Calculated properties

With ωB97M-V//r²SCAN+rVV10, we obtain for Nb(NMe2)5 adsorbed on α-cristobalite SiO2(101) with 4.9 single silanols per nm² (coverage 0.61 per nm², intact) (remark: the same calculation in r2SCAN+rVV10 missed its lab check) an electronic adsorption energy ΔE_ads, exothermic negative of -0.95 eV.

Calculations on C2H6 on amorphous Al2O3 with 7.2 OH/nm² (undissociated, 0.90 molecules/nm²) with ωB97M-V//r²SCAN+rVV10 (remark: not checked against measurements; one small patch, and a learned potential made the glass; the surface is metastable, as it has a lower form) yield an electronic adsorption energy ΔE_ads, exothermic negative of -0.35 eV.

With rev-vdW-DF2, we obtain for SF4 on unpassivated, bare Ir(111) (undissociated, 0.98 molecules/nm²) (remark: the same calculation in r2SCAN+rVV10 missed its lab check; at best metastable, as a reacted form is lower in r2SCAN+rVV10) an electronic adsorption energy ΔE_ads, exothermic negative of -0.51 eV.

With optB88-vdW//rev-vdW-DF2, we obtain for N2 adsorbed on the Rh(111) surface precovered with 11.9 × 10^14 F atoms/cm² (1.01 nm² of surface per periodic cell) (remark: the same calculation in rev-vdW-DF2 missed its lab check on clean surfaces) an adsorbate binding energy (negative = attractive) of -0.52 eV and a coverage-induced change in adsorption energy from the clean surface (positive if weaker) of 0.11 eV.

Calculations on SiH3OC(CH3)(CHC(CH3)(O)) adsorbed on Si-terminated CoSi2(111) with r²SCAN+rVV10//rev-vdW-DF2 (remark: the same calculation in rev-vdW-DF2 missed its lab check; a lower, chelated state may have been missed) yield an adsorbate binding energy (negative = attractive) of -1.41 eV and a formation energy w.r.t. CH4(g) + H2O(g) + SiH4(g) + H2(g) of 4.42 eV.

With rev-vdW-DF2, we obtain for SiMe3(OMe) adsorbed on TiN(111), with a full layer of O in the places of the next N (undissociated, 1.08 molecules/nm²) (remark: not checked against measurements; an idealized termination; a bond of the surface opens) an electronic adsorption energy ΔE_ads, exothermic negative of -0.74 eV.

With HSE06-D3//r²SCAN+rVV10, we obtain for MeSO3H adsorbed on Si0.5Ge0.5(100)-(2×1), with one H on each dimer atom (undissociated, 0.82 molecules/nm²) (remark: not checked against measurements; one random arrangement of the alloy) an electronic adsorption energy ΔE_ads, exothermic negative of -0.53 eV.

Calculations on SO2 on clean Si(100)-p(2×2) with buckled dimers (undissociated, 0.85 molecules/nm²) with rev-vdW-DF2//r²SCAN+rVV10 (remark: the same calculation in r2SCAN+rVV10 missed its lab check) yield an electronic adsorption energy ΔE_ads, exothermic negative of -2.60 eV.

With rev-vdW-DF2, we obtain for HCl adsorbed on W(110) (remark: this method missed its lab check) an adsorbate binding energy (negative = attractive) of -0.34 eV.

Calculations on HBr on amorphous HfO2 with 6.7 OH/nm² (undissociated, 0.84 molecules/nm²) with ωB97M-V//r²SCAN+rVV10 (remark: not checked against measurements; one small patch, and a learned potential made the glass; at best metastable, as a reacted form is lower in r2SCAN+rVV10) yield an electronic adsorption energy ΔE_ads, exothermic negative of -0.48 eV.

Calculations on Mo(NMe2)4 adsorbed on bare α-MoO3(010) (undissociated, 0.77 molecules/nm²) with RPBE-D3//r²SCAN+rVV10 (remark: not checked against measurements; electrons probably enter the slab's conduction band, so it's sensitive to the cell and method) yield an electronic adsorption energy ΔE_ads, exothermic negative of -2.37 eV.

Calculations on NH3 on GaN(10-10) with each top-layer Ga capped by one F and each top-layer N by one H (undissociated, 1.01 molecules/nm²) with RPBE-D3//r²SCAN+rVV10 (remark: not checked against measurements) yield an electronic adsorption energy ΔE_ads, exothermic negative of -0.64 eV.

Calculations on Sc(acac)3 adsorbed on Sc/Si-terminated ScSi(010) (axes c < a < b) (acac: acetylacetonate) with optB88-vdW//rev-vdW-DF2 (remark: the same calculation in rev-vdW-DF2 missed its lab check; the program warned about an electronic state) yield an adsorbate binding energy (negative = attractive) of -5.84 eV and a reaction energy to form it from solid scandium and gaseous CH4, H2O and H2 of 3.58 eV.

With HSE06-D3//r²SCAN+rVV10, we obtain for the BCl3/In0.5Ga0.5As(110) adsorption system with a bare substrate (undissociated, 0.69 molecules/nm²) (remark: the same calculation in r2SCAN+rVV10 missed its lab check; the alloy is an ordered stand-in) an electronic adsorption energy ΔE_ads, exothermic negative of -1.42 eV.

Calculations on Mo(C6H6)2 adsorbed on Mo(110) precovered with 1.7 C6H6 per nm² (1.75 nm² cell) with r²SCAN+rVV10//rev-vdW-DF2 (remark: the same calculation in rev-vdW-DF2 missed its lab check on clean surfaces) yield an adsorbate binding energy (negative = attractive) of -1.77 eV and a coverage-induced change in adsorption energy from the clean surface (positive if weaker) of 0.50 eV.

Calculations on adsorbed I2 on Ni/Si-terminated NiSi(111) with rev-vdW-DF2 (remark: this method missed its lab check; some starts fell apart, so it may be short-lived) yield an adsorbate binding energy (negative = attractive) of -1.00 eV and a formation energy referenced to gas-phase HI and H2 of -0.98 eV.